Computed values

Boltzmann equation in PET-MAD, on a structure that the potential relaxed and DFT didn't gives CuLaO2 (space group P6_3/mmc) (temperature: 300) an average phonon thermal conductivity at 300 K from Boltzmann transport with an ML potential of 13.78 W/mK, a lattice thermal conductivity along the most conductive direction at 300 K from the Boltzmann transport equation with a machine-learned potential of 16.11 W/mK, a smallest principal value of the MLIP-based BTE lattice thermal conductivity tensor at 300 K of 12.61 W/mK, a MLIP-based Boltzmann-transport lattice thermal conductivity anisotropy (highest/lowest direction) at 300 K of 1.28, a κ_L,avg (300 K, isotopically pure, BTE, MLIP) of 13.85 W/mK and an average phonon linewidth as a percentage of frequency at 300 K from a BTE calculation with a machine learning potential (MLP) of 2.44 %.